When AgAuNi2Pd2Sn2 [P3m1, #156] (m/n superlattice, m = 2, n = 2) is calculated with DFT-LDA, the density of states N(E) averaged over approximately E_F ± 0.4 eV is 0.490 states/eV per atom.